| Compound | Case | Method | Remark | Fermi contact hyperfine coupling a_iso of ¹⁷O [MHz] | ¹⁷O dipolar hyperfine coupling T (A∥ = a_iso + 2T) [MHz] |
|---|---|---|---|---|---|
| monoclinic HfO2 | tungsten-silicon pair (W_Hf–Si_Hf), charge 0, spin 1, about C1 symmetry, nucleus: O with 1 W at 2.03 Å and 2 Hf at 2.03 to 2.12 Å, 2.03 Å from the atom with the most spin | r2SCAN on HSE06 geometries | in a test radical the isotropic part was over 25% off the all-electron value | -2.09 | -2.49 |